Calculated properties

formula, system, method, remark, overall reaction energy from the free gas molecule and guest-free glass to the product (negative if downhill) [eV]
Si₂₇C₁₈O₄₅H₅₄ model of porous organosilicate glass (SiCOH) with two methyls for every three silicon atoms, "reaction Si-O + NH3 → Si-NH2 + H-O of one molecule with one Si-O bond, a single typical 1.63 Å bond between the attacked Si (bound to 4 O) and the leaving O (bound to 2 Si, bond angle 137°)", r2SCAN+rVV10, this method missed its lab check on reaction energies; the glass is a bond-switching model, 0.43